{"compound": "intermetallic Sc2HfIr2(11-20) surface", "space_group": "P-3m1", "system": "4.5 Å film", "method": "r2SCAN", "mean distance to the nearest neighbour [Å]": 2.561, "distance between the film's outermost nuclei [Å]": 2.288, "shortest distance between two atoms [Å]": 2.517}
{"compound": "CdZnMgS2Se", "space_group": "Cc", "method": "PBEsol", "calculated band gap [eV]": 1.86}